First-principles data

| crystal | method | remark | hop frequency per pathway in the easiest direction at 25 °C [s⁻¹] | hop frequency per pathway in the easiest direction at 100 °C [s⁻¹] | hop frequency per pathway in the easiest direction at 250 °C [s⁻¹] | hop frequency per pathway in the easiest direction at 400 °C [s⁻¹] |
|---|---|---|---|---|---|---|
| single Cu adatom on the Cu_0.75Zr_0.25 surface alloy on Cu(100) (alloyed in the top layer only) | transition-state theory on RPBE with r2SCAN+rVV10's prefactor | not checked against measurements; a lower route may have been missed; the adatom is metastable, as it's lower once it enters or rearranges the surface; the adatom is partly embedded, or the surface buckles under it; the added element's arrangement is assumed | 900 | 88000 | 1.6e+07 | 2.9e+08 |
| single Ru adatom on the Ru_0.75Ta_0.25 surface alloy on Ru(0001) (alloyed in the top layer only) | transition-state theory on RPBE with r2SCAN+rVV10's prefactor | not checked against measurements; functionals disagree on its spin; the added element's arrangement is assumed | 31000 | 1.2e+06 | 7.9e+07 | 8e+08 |
| single ruthenium adatom on W(110) whose surface layer is a quarter Ga | transition-state theory on PBEsol with r2SCAN+rVV10's prefactor | not checked against measurements; the added element's arrangement is assumed | 4.4e-09 | 5.9e-05 | 3.0 | 1200 |
| single copper adatom on Mo(110) whose surface layer is a quarter Pb | transition-state theory on PBEsol with r2SCAN+rVV10's prefactor | not checked against measurements; the added element's arrangement is assumed | 0.92 | 360 | 320000 | 1.4e+07 |